DFT results

compound & theory & remark & log10 of the high-pressure rate constant in s⁻¹ (200 °C) & log10 of the high-pressure rate constant in s⁻¹ (300 °C) & log10 of the high-pressure rate constant in s⁻¹ (400 °C) \\
\hline
gas-phase reaction TiCp2(NMe2)2 → TiCp2H(NMe2) + MeN=CH2 & transition-state theory on ωB97M-V//PBE0-D3(BJ) & not checked against measurements & -10.9 & -6.8 & -3.9 \\
gas-phase reaction Zr(NMe2)3(OEt) → Zr(NMe2)3(OH) + C2H4 & transition-state theory on ωB97M(2)//PBE0-D3(BJ) & not checked against measurements & -17.8 & -12.4 & -8.5 \\
gas-phase reaction SEt2 → SHEt + C2H4 & transition-state theory on ωB97M(2)//PBE0-D3(BJ) & not checked against measurements & -18.0 & -12.4 & -8.4 \\
the gas-phase reaction BH2(NEtMe) → BH3 + MeN=CHMe & transition-state theory on CCSD(T)//PBE0-D3(BJ) & not checked against measurements; the saddle lies below the separated products & -10.5 & -6.3 & -3.3 \\